Relaxed structures from a DFT study of these cases:
- a Si vacancy with added H near the interface of Si3N4 on Si(001)
- a Si vacancy near the interface of Si3N4 on Si(001)

They can include metastable forms and reference structures, such as a clean host or a free molecule. Learned potentials proposed many of the starting structures, and made any amorphous part.

A periodic cell (H19N72Si162, net moment 1 μB), relaxed in r2SCAN:
253
Lattice="11.5491 0 0 0 11.5491 0 0.5542 0.4135 28.1478" pbc="T T T"
N 6.837 3.534 0.03
Si 6.566 8.951 0.025
N 11.385 5.049 0.096
N 6.554 10.638 0.123
H 0.056 6.025 0.263
N 4.018 3.982 0.442
N 4.147 0.235 0.554
Si 9.716 0.455 0.792
Si 9.75 8.465 0.919
Si 9.912 4.551 0.984
Si 2.464 3.489 1.133
Si 5.614 3.808 1.209
Si 2.538 11.533 1.221
Si 2.817 7.716 1.344
Si 5.631 11.413 1.403
Si 5.22 7.828 1.547
Si 9.963 2.353 2.23
Si 2.115 5.659 2.371
Si 9.77 6.379 2.386
Si 5.878 5.798 2.528
Si 9.648 10.175 2.473
Si 5.974 1.913 2.575
Si 2.163 9.638 2.577
Si 2.259 1.814 2.692
Si 5.713 9.671 2.931
Si 8.024 2.13 3.736
Si 0.17 6.018 3.737
Si 0.196 2.115 3.807
Si 7.875 6.017 3.795
Si 0.1 9.843 3.79
Si 3.961 5.743 3.912
Si 7.832 9.807 3.954
Si 4.132 1.902 4.061
Si 3.84 9.702 4.232
Si 7.929 4.034 5.149
Si 0.163 0.183 5.22
Si 7.893 0.227 5.242
Si 0.172 4.059 5.155
Si 0.158 7.882 5.185
Si 4.038 3.889 5.323
Si 3.943 7.666 5.348
Si 7.846 7.848 5.273
Si 3.998 0.089 5.506
Si 9.805 0.123 6.635
Si 2.062 3.971 6.605
Si 6.01 3.974 6.589
Si 9.818 3.983 6.578
Si 5.925 7.78 6.644
Si 9.797 7.797 6.606
Si 2.013 0.148 6.719
Si 6.005 0.135 6.706
Si 2.019 7.788 6.657
Si 2.045 2.087 8.035
Si 5.966 2.09 8.019
Si 9.803 2.064 7.999
Si 2.055 5.866 8.01
Si 5.961 5.856 8.008
Si 9.803 5.872 8.001
Si 2.066 9.711 8.015
Si 5.958 9.706 8.009
Si 9.796 9.711 8.001
Si 4.01 2.073 9.364
Si 7.873 2.054 9.39
Si 11.707 2.061 9.419
Si 7.872 5.834 9.387
Si 11.715 5.844 9.399
Si 4.007 5.865 9.35
Si 4.013 9.705 9.358
Si 7.862 9.673 9.386
Si 11.718 9.675 9.398
Si 4.02 7.766 10.745
Si 4.013 11.648 10.678
Si 7.818 11.638 10.698
Si 11.741 11.629 10.709
Si 7.882 3.944 10.823
Si 3.994 3.978 10.769
Si 11.736 3.968 10.822
Si 7.841 7.737 10.767
Si 11.737 7.742 10.792
Si 9.775 11.65 11.977
Si 9.776 7.723 12.104
Si 2.132 11.631 12.079
Si 5.886 11.584 12.094
Si 5.899 3.913 12.152
Si 2.116 3.962 12.218
Si 9.834 3.97 12.192
Si 2.134 7.725 12.176
Si 5.911 7.696 12.166
Si 9.732 9.736 13.296
Si 9.834 1.951 13.404
Si 5.817 1.946 13.464
Si 2.133 1.967 13.494
Si 5.907 9.642 13.49
Si 2.151 9.709 13.456
Si 5.897 5.777 13.614
Si 9.818 5.896 13.611
Si 2.176 5.856 13.693
Si 7.842 1.946 14.598
Si 11.65 9.812 14.56
Si 7.902 9.676 14.742
Si 11.748 1.97 14.799
Si 4.02 9.564 14.947
Si 3.954 1.874 14.995
Si 7.845 5.778 14.951
Si 11.76 6.046 15.015
Si 4.088 5.676 15.207
Si 7.86 11.661 15.994
Si 7.831 3.695 16.112
Si 11.637 3.924 16.053
Si 7.953 7.794 16.169
Si 11.724 8.197 16.202
Si 3.938 11.447 16.357
Si 4.311 7.68 16.528
H 2.382 8.722 16.478
Si 3.958 3.604 16.646
Si 11.836 0.793 16.879
N 1.583 8.948 17.093
Si 9.763 3.215 17.329
H 9.541 9.807 17.317
Si 9.791 8.322 17.439
Si 1.839 10.747 17.404
Si 9.576 0.73 17.474
Si 6.051 11.581 17.492
Si 6.25 8.398 17.613
Si 6.16 3.141 17.689
Si 1.663 3.377 17.678
N 3.532 7.45 18.103
H 0.703 7.083 18.157
N 0.982 1.813 18.259
N 6.265 10.034 18.274
N 6.296 1.477 18.504
Si 1.929 7.748 18.73
N 9.807 4.101 18.882
N 1.341 4.585 18.896
N 6.672 4.274 18.953
N 6.116 7.311 18.957
H 6.968 10.061 19.025
N 4.121 5.131 19.392
Si 4.539 6.822 19.386
H 6.933 7.011 19.47
N 11.165 9.922 19.63
Si 9.896 11.177 19.55
Si 8.241 4.088 19.687
Si 11.354 4.369 19.743
Si 9.855 8.736 19.727
Si 1.297 10.396 19.656
N 2.257 9.067 19.924
Si 0.605 1.479 19.998
Si 2.496 5.145 20.082
Si 6.444 1.701 20.247
Si 5.398 4.309 20.195
N 1.889 6.723 20.226
N 8.736 10.073 20.195
N 10.569 0.898 20.415
H 9.914 1.658 20.582
N 7.857 2.635 20.643
N 0.448 3.019 20.631
N 5.128 2.73 20.707
N 1.597 11.742 20.723
H 3.971 10.331 20.859
N 9.21 7.767 21.021
N 8.394 5.077 21.107
N 4.253 7.275 21.115
Si 2.658 7.947 21.162
H 6.022 8.639 21.168
N 11.002 5.195 21.265
N 6.028 0.614 21.546
Si 8.283 9.22 21.647
N 2.953 4.629 21.72
N 5.74 5.132 21.685
H 6.534 5.759 21.695
Si 9.597 6.187 21.705
N 6.563 9.26 21.77
N 3.964 10.547 21.858
Si 8.295 3.625 22.017
Si 11.248 3.587 22.03
Si 4.904 1.855 22.171
Si 4.25 5.836 22.163
Si 2.635 11.654 22.157
N 3.181 1.732 22.323
Si 5.673 10.639 22.302
N 9.797 2.872 22.406
H 11.452 8.866 22.428
Si 2.495 3.274 22.74
N 2.304 8.265 22.774
H 10.977 11.666 22.78
N 11.228 8.009 22.922
N 0.829 3.136 23.184
N 8.926 9.559 23.256
N 9.296 6.422 23.445
N 7.969 3.828 23.728
Si 1.105 7.525 23.705
N 2.079 10.98 23.707
N 5.441 2.084 23.825
Si 9.797 8.101 23.822
N 10.871 11.566 23.791
N 8.226 0.989 23.867
Si 9.115 2.457 23.915
N 4.194 6.077 23.884
N 1.365 5.9 24.008
N 6.039 10.885 24.006
Si 2.643 9.36 24.074
H 4.373 7.96 24.179
Si 9.217 11.114 24.18
N 3.102 3.646 24.289
Si 6.588 0.932 24.453
Si 8.377 5.341 24.496
H 0.58 5.431 24.452
N 4.254 8.91 24.531
Si 2.809 5.308 24.708
Si 0.795 11.617 24.728
Si 12.003 2.828 24.805
N 7.035 6.334 24.88
Si 4.442 2.868 25.036
Si 5.466 5.719 24.987
N 10.301 2.559 25.067
N 1.402 8.535 25.096
Si 5.501 9.807 25.239
N 1.294 1.558 25.504
N 10.12 8.432 25.522
N 5.211 4.214 25.76
N 11.95 4.178 25.857
N 8.817 10.865 25.859
N 9.099 4.899 26.028
N 11.929 10.755 26.097
N 6.573 1.036 26.199
Si 10.326 3.769 26.244
Si 11.707 9.073 26.156
N 3.917 1.791 26.291
N 6.982 8.864 26.272
Si 8.833 9.246 26.336
Si 6.762 7.107 26.438
N 2.793 5.406 26.458
N 5.168 6.592 26.546
N 4.715 10.608 26.492
Si 2.297 1.764 26.92
H 3.962 10.095 26.93
Si 7.996 0.405 27.038
Si 5.017 0.668 26.975
Si 4.423 5.127 27.049
Si 1.407 4.631 27.138
H 10.33 3.281 27.624
Si 8.56 5.089 27.691
N 7.766 6.59 27.693
Si 12.006 11.088 27.781
N 9.029 1.344 27.911
N 2.044 3.23 27.914
N 11.627 9.253 27.949
N 8.855 9.003 28.042
N 2.034 11.92 27.971
H 7.739 2.982 28.129
H 8.368 7.314 28.075
H 2.981 8.294 28.062

A periodic cell (H19N72Si162, net moment 1 μB), relaxed in r2SCAN:
253
Lattice="11.5491 0 0 0 11.5491 0 0.5542 0.4135 28.1478" pbc="T T T"
N 6.827 3.533 0.024
Si 6.557 8.952 0.033
N 11.374 5.053 0.091
N 6.54 10.639 0.119
H 0.054 6.023 0.274
N 4.01 3.98 0.436
N 4.136 0.235 0.546
Si 9.704 0.453 0.797
Si 9.742 8.46 0.922
Si 9.904 4.551 0.985
Si 2.457 3.493 1.135
Si 5.607 3.807 1.208
Si 2.528 11.533 1.22
Si 2.812 7.715 1.348
Si 5.619 11.415 1.401
Si 5.215 7.825 1.552
Si 9.958 2.351 2.232
Si 2.113 5.658 2.377
Si 9.765 6.374 2.39
Si 5.876 5.794 2.531
Si 9.644 10.171 2.476
Si 5.969 1.912 2.575
Si 2.159 9.637 2.579
Si 2.256 1.813 2.692
Si 5.71 9.672 2.931
Si 8.02 2.125 3.738
Si 0.168 6.012 3.743
Si 0.194 2.111 3.809
Si 7.872 6.01 3.801
Si 0.098 9.84 3.793
Si 3.961 5.737 3.919
Si 7.829 9.802 3.956
Si 4.129 1.897 4.063
Si 3.839 9.698 4.234
Si 0.164 0.179 5.224
Si 7.895 0.22 5.245
Si 7.93 4.026 5.155
Si 0.174 4.052 5.161
Si 0.16 7.878 5.189
Si 4.043 3.881 5.331
Si 7.847 7.843 5.276
Si 3.947 7.661 5.352
Si 4.001 0.084 5.509
Si 9.807 0.116 6.64
Si 2.066 3.962 6.612
Si 6.016 3.962 6.6
Si 9.82 3.975 6.584
Si 9.799 7.791 6.61
Si 2.017 0.14 6.723
Si 6.01 0.127 6.71
Si 2.022 7.781 6.661
Si 5.929 7.773 6.65
Si 2.053 2.077 8.043
Si 5.978 2.075 8.031
Si 9.81 2.055 8.005
Si 5.971 5.848 8.014
Si 2.062 5.858 8.015
Si 9.809 5.865 8.006
Si 2.073 9.704 8.02
Si 5.966 9.699 8.016
Si 9.803 9.704 8.007
Si 7.887 2.037 9.406
Si 11.714 2.049 9.426
Si 4.02 2.057 9.371
Si 7.882 5.828 9.396
Si 11.723 5.836 9.403
Si 4.016 5.857 9.355
Si 4.021 9.695 9.364
Si 7.872 9.664 9.395
Si 11.726 9.665 9.403
Si 4.024 11.633 10.69
Si 7.843 11.62 10.722
Si 11.752 11.617 10.718
Si 7.895 3.935 10.83
Si 4.009 3.966 10.769
Si 11.748 3.958 10.823
Si 7.854 7.731 10.779
Si 11.748 7.733 10.798
Si 4.03 7.757 10.752
Si 9.803 11.613 12.01
Si 9.79 7.716 12.116
Si 2.14 11.608 12.089
Si 5.902 11.571 12.104
Si 5.912 3.915 12.158
Si 2.132 3.952 12.213
Si 9.849 3.958 12.198
Si 2.145 7.717 12.181
Si 5.922 7.699 12.174
Si 9.856 1.935 13.407
Si 9.789 9.703 13.354
Si 5.833 1.944 13.46
Si 2.15 1.957 13.488
Si 5.909 9.638 13.51
Si 2.145 9.692 13.474
Si 5.905 5.782 13.623
Si 9.839 5.884 13.614
Si 2.191 5.84 13.684
Si 7.86 1.935 14.593
Si 7.92 9.651 14.748
Si 11.694 9.698 14.662
Si 11.771 1.95 14.8
Si 7.861 5.779 14.949
Si 3.97 1.884 14.99
Si 11.785 6.033 15.008
Si 4.007 9.566 14.953
Si 4.091 5.716 15.216
Si 11.643 3.912 16.036
Si 7.88 11.645 15.984
Si 7.836 3.691 16.1
Si 7.981 7.781 16.191
Si 3.966 11.459 16.345
Si 0.353 8.088 16.361
Si 4.298 7.754 16.518
Si 3.963 3.625 16.63
Si 11.877 0.751 16.862
Si 9.767 3.215 17.316
N 1.56 8.972 17.277
H 9.685 9.744 17.311
Si 9.607 0.717 17.442
Si 9.86 8.245 17.426
Si 1.885 10.692 17.359
Si 6.071 11.58 17.478
Si 6.266 8.399 17.609
Si 6.158 3.15 17.672
Si 1.67 3.398 17.663
H 0.992 6.891 17.848
N 3.619 7.512 18.12
N 0.995 1.818 18.256
N 6.288 10.04 18.27
N 6.3 1.485 18.491
Si 1.999 7.829 18.616
N 9.799 4.115 18.872
N 6.663 4.288 18.942
N 1.326 4.589 18.892
N 6.157 7.34 18.991
H 7.019 10.072 18.993
N 4.109 5.164 19.378
Si 4.576 6.849 19.39
H 6.987 6.986 19.442
Si 9.884 11.16 19.512
Si 1.292 10.345 19.576
Si 8.232 4.102 19.673
Si 11.337 4.403 19.732
Si 9.851 8.715 19.708
N 11.163 9.92 19.679
Si 0.522 1.545 19.919
N 2.352 9.134 19.938
Si 2.473 5.21 20.043
N 1.824 6.792 20.146
Si 6.442 1.715 20.224
Si 5.382 4.328 20.174
N 8.729 10.064 20.166
N 10.534 0.898 20.395
H 9.861 1.644 20.578
N 7.855 2.644 20.628
N 0.412 3.038 20.62
N 5.124 2.745 20.69
H 3.892 10.244 20.918
N 1.416 11.683 20.885
N 9.205 7.775 21.025
H 6.085 8.757 21.016
N 8.382 5.086 21.101
N 4.211 7.273 21.109
Si 2.628 7.96 21.134
N 10.988 5.211 21.266
H 0.57 11.421 21.405
N 6.032 0.635 21.537
Si 8.29 9.23 21.634
N 2.913 4.665 21.693
N 5.717 5.141 21.674
H 6.508 5.773 21.691
Si 9.579 6.198 21.706
N 6.568 9.276 21.749
N 3.978 10.569 21.885
Si 8.281 3.632 22.005
Si 11.226 3.606 22.024
Si 4.227 5.848 22.149
Si 4.918 1.879 22.155
N 3.18 1.75 22.283
Si 5.694 10.657 22.291
Si 2.697 11.664 22.258
N 9.783 2.873 22.401
H 11.425 8.852 22.403
Si 2.478 3.302 22.711
H 10.876 0.35 22.834
N 2.281 8.281 22.759
N 11.211 8.009 22.923
N 0.817 3.133 23.167
N 8.916 9.568 23.253
N 9.279 6.427 23.445
N 7.953 3.837 23.718
Si 1.092 7.531 23.696
N 2.082 10.992 23.746
N 5.426 2.082 23.818
Si 9.78 8.104 23.822
N 10.855 11.587 23.805
N 8.218 0.997 23.867
Si 9.097 2.473 23.914
N 4.177 6.083 23.874
N 1.352 5.907 24.004
N 6.045 10.885 23.999
Si 2.638 9.348 24.081
H 4.379 7.968 24.153
Si 9.197 11.116 24.188
N 3.092 3.651 24.263
Si 6.58 0.936 24.453
Si 8.36 5.348 24.494
H 0.568 5.448 24.462
N 4.25 8.907 24.529
Si 2.797 5.312 24.7
Si 0.777 11.634 24.749
Si 11.994 2.843 24.797
N 7.019 6.339 24.876
Si 4.427 2.873 25.027
Si 5.449 5.726 24.979
N 10.292 2.576 25.054
N 1.39 8.539 25.093
Si 5.499 9.808 25.234
N 1.281 1.573 25.506
N 10.108 8.435 25.52
N 5.196 4.218 25.748
N 11.942 4.189 25.851
N 8.799 10.863 25.86
N 9.085 4.903 26.024
N 11.906 10.757 26.098
N 6.562 1.042 26.195
Si 10.317 3.779 26.24
Si 11.694 9.072 26.158
N 3.903 1.796 26.282
N 6.969 8.864 26.269
Si 8.819 9.244 26.339
N 2.783 5.402 26.449
Si 6.747 7.108 26.437
N 5.153 6.593 26.541
N 4.701 10.617 26.474
Si 2.287 1.77 26.925
H 3.962 10.096 26.927
Si 7.983 0.406 27.04
Si 5.004 0.673 26.97
Si 4.413 5.125 27.044
Si 1.398 4.636 27.137
H 10.321 3.278 27.614
Si 8.55 5.09 27.69
N 7.753 6.59 27.689
Si 11.992 11.088 27.787
N 9.022 1.342 27.908
N 2.033 3.234 27.913
N 11.618 9.251 27.947
N 8.845 9.002 28.044
N 2.022 11.922 27.966
H 7.732 2.982 28.128
H 8.351 7.313 28.078
H 2.979 8.29 28.064

A periodic cell (H19N72Si162, net moment 1 μB), relaxed in r2SCAN:
253
Lattice="11.5491 0 0 0 11.5491 0 0.5542 0.4135 28.1478" pbc="T T T"
N 6.823 3.534 0.026
Si 6.557 8.953 0.029
N 11.371 5.056 0.096
N 6.541 10.639 0.12
H 0.046 6.028 0.274
N 4.007 3.989 0.436
N 4.135 0.239 0.548
Si 9.706 0.455 0.794
Si 9.745 8.464 0.915
Si 9.9 4.552 0.988
Si 2.454 3.496 1.133
Si 5.602 3.81 1.208
Si 2.527 11.538 1.219
Si 2.81 7.716 1.348
Si 5.618 11.415 1.4
Si 5.213 7.827 1.55
Si 9.956 2.352 2.232
Si 2.109 5.66 2.377
Si 9.763 6.377 2.39
Si 5.872 5.796 2.532
Si 9.645 10.171 2.473
Si 5.965 1.913 2.575
Si 2.157 9.639 2.577
Si 2.253 1.817 2.691
Si 5.707 9.672 2.93
Si 8.017 2.125 3.737
Si 0.164 6.013 3.743
Si 0.191 2.112 3.81
Si 7.869 6.012 3.8
Si 0.096 9.838 3.793
Si 3.957 5.737 3.919
Si 7.827 9.801 3.953
Si 4.125 1.897 4.063
Si 3.835 9.697 4.234
Si 0.161 0.178 5.224
Si 7.891 0.219 5.243
Si 7.926 4.026 5.154
Si 0.17 4.052 5.162
Si 0.156 7.877 5.191
Si 4.038 3.881 5.33
Si 7.843 7.843 5.276
Si 3.941 7.66 5.353
Si 3.996 0.083 5.508
Si 9.803 0.114 6.639
Si 2.062 3.961 6.613
Si 6.011 3.961 6.598
Si 9.816 3.974 6.584
Si 9.794 7.789 6.612
Si 2.012 0.138 6.724
Si 6.004 0.124 6.707
Si 2.018 7.778 6.664
Si 5.924 7.771 6.651
Si 2.048 2.075 8.043
Si 5.971 2.073 8.027
Si 9.804 2.053 8.005
Si 5.965 5.846 8.015
Si 2.057 5.855 8.018
Si 9.802 5.862 8.007
Si 2.067 9.701 8.022
Si 5.959 9.697 8.015
Si 9.796 9.702 8.007
Si 7.878 2.035 9.401
Si 11.708 2.046 9.425
Si 4.016 2.053 9.371
Si 7.874 5.822 9.398
Si 11.715 5.83 9.406
Si 4.012 5.851 9.359
Si 4.015 9.691 9.366
Si 7.864 9.661 9.394
Si 11.718 9.662 9.404
Si 4.019 11.63 10.691
Si 7.831 11.62 10.717
Si 11.745 11.614 10.718
Si 7.884 3.926 10.832
Si 4.005 3.958 10.774
Si 11.739 3.951 10.827
Si 7.845 7.727 10.777
Si 11.738 7.728 10.798
Si 4.025 7.753 10.755
Si 9.79 11.618 12.004
Si 9.78 7.71 12.114
Si 2.134 11.608 12.088
Si 5.896 11.567 12.106
Si 2.126 3.941 12.215
Si 5.905 3.901 12.169
Si 9.836 3.945 12.199
Si 2.136 7.708 12.179
Si 5.916 7.69 12.179
Si 9.766 9.706 13.337
Si 9.845 1.927 13.42
Si 2.138 1.95 13.497
Si 5.823 1.929 13.478
Si 5.909 9.633 13.51
Si 2.146 9.687 13.466
Si 5.899 5.771 13.629
Si 9.82 5.872 13.607
Si 2.185 5.83 13.682
Si 7.851 1.916 14.613
Si 11.679 9.744 14.626
Si 11.762 1.94 14.815
Si 7.917 9.651 14.756
Si 4.006 9.563 14.948
Si 3.952 1.866 15.005
Si 7.853 5.767 14.961
Si 11.768 6.01 14.987
Si 4.083 5.697 15.218
Si 7.879 11.63 16.016
Si 7.829 3.676 16.115
Si 11.631 3.904 16.053
Si 7.989 7.778 16.194
Si 11.841 8.1 16.259
Si 3.931 11.433 16.363
Si 4.321 7.746 16.495
Si 3.946 3.612 16.642
Si 11.87 0.763 16.896
Si 9.756 3.19 17.336
N 1.495 8.901 17.265
H 9.715 9.723 17.336
Si 9.864 8.22 17.442
Si 1.824 10.635 17.359
Si 9.608 0.691 17.487
Si 6.049 11.57 17.491
Si 6.276 8.392 17.606
Si 6.142 3.139 17.679
Si 1.654 3.381 17.686
H 1.139 6.69 17.724
N 3.647 7.547 18.118
N 0.982 1.815 18.267
N 6.243 10.027 18.3
N 6.281 1.475 18.5
Si 1.974 7.704 18.491
N 9.781 4.096 18.884
N 1.309 4.583 18.913
N 6.64 4.279 18.95
N 6.17 7.317 18.977
H 6.982 10.062 19.017
N 4.082 5.168 19.376
Si 4.591 6.832 19.375
H 7.001 6.969 19.433
H 3.357 9.541 19.533
Si 1.298 10.439 19.627
Si 9.938 11.135 19.566
Si 8.212 4.092 19.684
Si 11.321 4.364 19.744
Si 9.88 8.691 19.731
N 11.216 9.864 19.736
N 2.472 9.198 19.897
Si 0.599 1.49 19.996
Si 2.441 5.234 20.05
N 1.803 6.858 20.105
Si 6.425 1.712 20.237
Si 5.352 4.315 20.175
N 8.758 10.042 20.172
N 10.578 0.875 20.431
H 9.903 1.627 20.563
N 7.834 2.64 20.638
N 0.416 3.02 20.635
N 5.096 2.734 20.692
N 1.61 11.767 20.715
H 4.096 10.673 20.85
N 9.196 7.755 21.029
H 6.069 8.757 21.044
N 8.366 5.078 21.11
N 4.22 7.273 21.089
Si 2.661 7.964 21.127
N 10.981 5.2 21.265
N 6.022 0.636 21.547
Si 8.29 9.22 21.638
N 2.885 4.707 21.698
N 5.695 5.134 21.669
H 6.508 5.737 21.693
Si 9.573 6.182 21.71
N 6.567 9.289 21.756
N 3.976 10.62 21.862
Si 8.273 3.622 22.014
Si 11.221 3.592 22.029
Si 4.885 1.87 22.167
Si 4.22 5.853 22.155
Si 2.62 11.696 22.168
N 3.156 1.778 22.314
Si 5.689 10.665 22.322
N 9.775 2.87 22.405
H 11.412 8.874 22.412
Si 2.463 3.32 22.718
N 2.266 8.301 22.724
H 10.959 11.678 22.777
N 11.205 8.018 22.914
N 0.808 3.163 23.184
N 8.914 9.564 23.253
N 9.283 6.42 23.45
N 7.949 3.832 23.727
Si 1.086 7.544 23.682
N 2.068 11.002 23.702
N 5.421 2.086 23.823
Si 9.779 8.102 23.821
N 10.857 11.574 23.788
N 8.213 0.997 23.871
Si 9.1 2.465 23.918
N 4.175 6.106 23.875
N 1.352 5.925 24.005
N 6.051 10.891 24.017
Si 2.624 9.379 24.055
H 4.357 7.978 24.155
Si 9.203 11.12 24.18
N 3.093 3.676 24.264
H 0.563 5.456 24.444
Si 6.579 0.946 24.461
Si 8.359 5.343 24.498
N 4.242 8.935 24.49
Si 2.793 5.33 24.707
Si 0.78 11.633 24.726
Si 11.989 2.845 24.803
N 7.02 6.341 24.877
Si 4.421 2.882 25.025
Si 5.447 5.736 24.98
N 10.289 2.571 25.064
N 1.393 8.555 25.07
Si 5.489 9.813 25.237
N 1.282 1.574 25.499
N 10.111 8.439 25.517
N 5.19 4.229 25.748
N 11.937 4.194 25.855
N 8.804 10.87 25.858
N 9.082 4.902 26.029
Si 11.698 9.083 26.146
N 11.922 10.765 26.092
N 6.561 1.048 26.203
Si 10.314 3.778 26.245
N 3.902 1.804 26.283
N 6.968 8.868 26.269
Si 8.822 9.25 26.335
Si 6.748 7.112 26.437
N 2.778 5.418 26.455
N 5.15 6.605 26.539
N 4.695 10.619 26.479
Si 2.284 1.774 26.919
H 3.946 10.107 26.926
Si 7.984 0.409 27.04
Si 5.001 0.679 26.97
Si 4.409 5.136 27.045
Si 1.393 4.642 27.138
H 10.321 3.282 27.622
Si 8.546 5.091 27.693
N 7.75 6.592 27.691
Si 11.996 11.093 27.779
N 9.02 1.345 27.912
N 2.031 3.24 27.911
N 11.619 9.256 27.938
N 8.846 9.003 28.04
N 2.023 11.928 27.967
H 7.727 2.983 28.129
H 8.351 7.315 28.077
H 2.975 8.29 28.064
